DFT results

When CaS₂Sc (space group P6₃/mmc) is calculated with DFT-r2SCAN, the density of states within about 0.2 eV of the Fermi level is 0.429 states/eV per atom.